Simulation summary

Q: What does DFT-r2SCAN give for a dilute Ga solute in Ni2Si3 (P63/mmc)?
A: The heat of solution of Ga is -0.04 eV, the heat of solution of Ga at saturation is 0.23 eV, the change of volume by one atom of Ga is 2.8 Å³ and the binding energy of Ga with a vacancy is 0.07 eV.

Q: What does DFT-r2SCAN give for a dilute solid solution of gallium in hR24-tungsten triboride (R-3m)?
A: The heat of solution of Ga is 2.99 eV, the heat of solution of Ga at saturation is 2.99 eV and the change of volume by one atom of Ga is 1.6 Å³.